Computed values

[DFT (r2SCAN)] tetragonal AuGa7Sr2 (P4mm, No. 99): electronic density of states at the Fermi level N(EF) = 0.29 per eV per atom
[DFT (r2SCAN)] Y6Cu5 (Immm): bandwidth of hyperbolic dispersion = 0.00 eV, mean imaginary dielectric constant ε₂ due to interband transitions at wavelengths of 800 to 2500 nm = 38
[r2SCAN+rVV10] Cs2KAcBr6 (P21/c): shortest Ac–Br bond length = 3.01 angstrom, shortest K–Br bond length = 3.16 angstrom, shortest Cs–Br bond length = 3.61 angstrom
[DFT (r2SCAN)] monoclinic CS5Y5 (C2/m, No. 12): mean Bader charge on yttrium atoms = 1.91 e, mean Bader charge on carbon atoms = -2.32 e, mean Bader charge on sulfur atoms = -1.44 e
[r2SCAN+rVV10] monoclinic AgGeSn2Te4 (P2/m, No. 10): ρλ along the worst axis = 36.3 ×10⁻¹⁶ Ω m²
[DFT (r2SCAN)] tetragonal Ca2Cu4GaSn3 (P-4m2, No. 115): absorption cross section per unit volume of a small sphere in water from 400 to 700 nm = 25 μm²/μm³, absorption cross section per unit volume of a small sphere in water from 700 to 1350 nm = 5.2 μm²/μm³
[DFT (r2SCAN)] YPt2Sn (P63/mmc): bandwidth of hyperbolic dispersion = 0.00 eV, mean imaginary dielectric constant ε₂ due to interband transitions at wavelengths of 800 to 2500 nm = 27
[GW (G₀W₀@r2SCAN)] monoclinic Ag2O3S (P2_1/c, No. 14): computed band gap = 3.87 eV [expt.: optical gap = 3.31 eV (powder, UV-vis diffuse reflectance)]